Calculated properties

Compound  Functional  Remark  Result
H_i in a-In-Ga-Zn-O (In:Ga:Zn = 5:1:3)  DFT-HSE06  a learned potential made the glass; not checked against measurements  standard deviation across sites of the minimum activation energy for a single proton jump to another O, in the +1 charge state 0.26 eV
H_i in a-InGaZnO₄ (quench rate 270 K/ps)  HSE06 (relaxed in HSE06)  a learned potential made the glass; not checked against measurements  standard deviation across sites of the minimum activation energy for a single proton jump to another O, in the +1 charge state 0.29 eV
O vacancy holding one H in amorphous In-Ga oxide (In:Ga = 1:5)  DD-PBE0  a learned potential made the glass; not checked against measurements  spread (1σ) over sites in the smallest single-hop diffusion barrier of H among the cations, charge state +1 0.58 eV; site-to-site standard deviation of the minimum single-hop barrier from metal-bound H to a hydroxyl, q = +1 0.27 eV
an O vacancy in amorphous In-Ga-Zn oxide (In:Ga:Zn = 10:1:1)  DFT-HSE06  a learned potential made the glass; not checked against measurements  standard deviation across sites of the minimum activation energy for a single vacancy jump, in the +2 charge state 0.26 eV
an O vacancy holding two H in amorphous In-Ga-Zn oxide (In:Ga:Zn = 1:3:2)  DFT-HSE06  a learned potential made the glass; not checked against measurements  spread (1σ) over sites in the smallest single-hop diffusion barrier of H among the cations, charge state 0 0.33 eV; std. dev. over sites of the lowest activation energy Ea for forming H₂ from two metal–hydrogen bonds in one step (charge 0) 0.17 eV; standard deviation over sites of the lowest single-jump migration barrier (two metal–H to one metal–H plus OH, charge 0) 0.55 eV
O vacancy with two H inside, in amorphous InGaZnO (cation ratio In:Ga:Zn = 4:1:1)  HISS  a learned potential made the glass; not checked against measurements; in r2SCAN it would probably ionise first at some sites; a larger cell would probably lower r2SCAN's barrier at most sites  std. dev. over sites of the lowest activation energy Ea for forming H₂ from two metal–hydrogen bonds in one step (charge 0) 0.60 eV
interstitial H in non-crystalline In-Zn oxide of metal ratio In:Zn = 1:1  HISS  a learned potential made the glass; not checked against measurements; only 6 of 28 sites gave a value; in r2SCAN it would probably ionise first at some sites; a larger cell would probably lower r2SCAN's barrier at most sites  site-to-site standard deviation of the minimum single-hop barrier from metal-bound H to a hydroxyl, q = -1 0.20 eV
O vacancy that has trapped two H in amorphous In–Zn oxide of composition In:Zn = 2:1  DD-PBE0  a learned potential made the glass; not checked against measurements; in r2SCAN it would probably ionise first at some sites  spread (1σ) over sites in the smallest single-hop diffusion barrier of H among the cations, charge state 0 0.50 eV
an O vacancy holding one H in amorphous Ga-Zn oxide (Ga:Zn = 1:2)  DFT-HSE06  a learned potential made the glass; not checked against measurements  site-to-site standard deviation of the minimum single-hop barrier from metal-bound H to a hydroxyl, q = +1 0.23 eV; spread (1σ) over sites in the smallest single-hop diffusion barrier of H among the cations, charge state +1 0.72 eV
O vacancy with two H inside, in amorphous InGaZnO (cation ratio In:Ga:Zn = 2:1:2)  HSE06 (relaxed in HSE06)  a learned potential made the glass; not checked against measurements; a larger cell would probably lower r2SCAN's barrier at some sites  standard deviation over sites of the lowest single-jump migration barrier (two metal–H to one metal–H plus OH, charge 0) 0.35 eV; std. dev. over sites of the lowest activation energy Ea for forming H₂ from two metal–hydrogen bonds in one step (charge 0) 0.40 eV
an O vacancy holding two H in amorphous In-Ga-Zn oxide (In:Ga:Zn = 1:2:1)  DD-PBE0  a learned potential made the glass; not checked against measurements; a larger cell would probably lower r2SCAN's barrier at some sites  std. dev. over sites of the lowest activation energy Ea for forming H₂ from two metal–hydrogen bonds in one step (charge 0) 0.25 eV
O vacancy with two H inside, in amorphous InGaZnO (cation ratio In:Ga:Zn = 3:1:1)  DFT-HSE06  a learned potential made the glass; not checked against measurements  spread (1σ) over sites in the smallest single-hop diffusion barrier of H among the cations, charge state 0 0.32 eV; standard deviation over sites of the lowest single-jump migration barrier (two metal–H to one metal–H plus OH, charge 0) 0.39 eV
O vacancy with two H inside, in amorphous InGaZnO (cation ratio In:Ga:Zn = 4:2:3)  DD-PBE0  a learned potential made the glass; not checked against measurements; in r2SCAN it would probably ionise first at some sites  spread (1σ) over sites in the smallest single-hop diffusion barrier of H among the cations, charge state 0 0.42 eV
H_i in a-In-Ga-Zn-O (In:Ga:Zn = 1:3:6)  HISS  a learned potential made the glass; not checked against measurements; only 16 of 32 sites gave a value; a larger cell would probably lower r2SCAN's barrier at some sites  site-to-site standard deviation of the minimum single-hop barrier from metal-bound H to a hydroxyl, q = -1 0.35 eV
an O vacancy in amorphous In-Ga-Zn oxide (In:Ga:Zn = 2:1:1)  HSE06 (relaxed in HSE06)  a learned potential made the glass; not checked against measurements  standard deviation across sites of the minimum activation energy for a single vacancy jump, in the +2 charge state 0.27 eV
H_i in a-In-Ga-Zn-O (In:Ga:Zn = 1:1:2)  HISS  a learned potential made the glass; not checked against measurements  standard deviation across sites of the minimum activation energy for a single proton jump to another O, in the +1 charge state 0.27 eV
an O vacancy in amorphous Ga-Zn oxide (Ga:Zn = 1:5)  HISS  a learned potential made the glass; not checked against measurements  standard deviation across sites of the minimum activation energy for a single vacancy jump, in the +2 charge state 0.46 eV
an O vacancy holding one H in amorphous In-Ga-Zn oxide (In:Ga:Zn = 3:2:1)  HISS  a learned potential made the glass; not checked against measurements; in r2SCAN it would probably ionise first at some sites  site-to-site standard deviation of the minimum single-hop barrier from metal-bound H to a hydroxyl, q = +1 0.55 eV; spread (1σ) over sites in the smallest single-hop diffusion barrier of H among the cations, charge state +1 0.82 eV
O-vacancy defect in an a-In-Ga-O film composition of In:Ga = 3:1 (atomic)  DD-PBE0  a learned potential made the glass; not checked against measurements; only 10 of 32 sites gave a value; in r2SCAN it would probably ionise first at most sites; a larger cell would probably lower r2SCAN's barrier at most sites  standard deviation across sites of the minimum activation energy for a single vacancy jump, in the 0 charge state 0.77 eV
oxygen vacancy in amorphous indium–gallium–zinc oxide (In:Ga:Zn atomic ratio 2:3:1)  HISS  a learned potential made the glass; not checked against measurements; in r2SCAN it would probably ionise first at most sites; a larger cell would probably lower r2SCAN's barrier at most sites  standard deviation across sites of the minimum activation energy for a single vacancy jump, in the 0 charge state 0.51 eV
an O vacancy in amorphous In-Ga-Zn oxide (In:Ga:Zn = 1:1:4)  DD-PBE0  a learned potential made the glass; not checked against measurements  standard deviation across sites of the minimum activation energy for a single vacancy jump, in the +2 charge state 0.33 eV
H_i in a-In-Ga-Zn-O (In:Ga:Zn = 5:1:6)  HISS  a learned potential made the glass; not checked against measurements; in r2SCAN it would probably ionise first at some sites  spread (1σ) over sites in the smallest single-hop diffusion barrier of H among the cations, charge state -1 0.44 eV
interstitial H in amorphous In-Ga oxide (In:Ga = 2:1)  HISS  a learned potential made the glass; not checked against measurements  standard deviation across sites of the minimum activation energy for a single proton jump to another O, in the +1 charge state 0.29 eV
O-vacancy defect in an a-Ga-Zn-O film composition of Ga:Zn = 2:1 (atomic)  DD-PBE0  a learned potential made the glass; not checked against measurements; in r2SCAN it would probably ionise first at most sites; a larger cell would probably lower r2SCAN's barrier at some sites  standard deviation across sites of the minimum activation energy for a single vacancy jump, in the 0 charge state 0.65 eV